DD-PBE0 on HSE06 geometries run on monoclinic HfO2, complex of an oxygen vacancy and barium at the hafnium position (V_{O}–Ba_{Hf}), charge +1, spin 1/2, on the O site with 3 Hf at a mean 2.08 Å, about C1 symmetry, nucleus: O with 2 Hf at 2.07 to 2.25 Å, 1 O at 2.31 Å and 1 Ba at 2.42 Å, with the most spin (remark: this charge is never the stable one) finished: isotropic ¹⁷O hyperfine coupling a = -55.7 MHz, axial ¹⁷O hyperfine coupling b (A∥ = a + 2b) = -106 MHz, quadrupole coupling eQVzz/h of ¹⁷O = -11.9 MHz, net spin on the atom (in its Voronoi cell) = 0.680 electrons